crystal, symmetry, case, theory, remark, result
fluorite-type CoSi2, No. 225, "(111) biaxial strain, ε∥ = -1.5%, ε⊥ = 0", r²SCAN, -, softest optical mode frequency at q = 0 (negative if unstable) 356.6 cm-1
FePS3, No. 12, -, optB88-vdW, not the ground state, net magnetic moment μ 0.00 μB per atom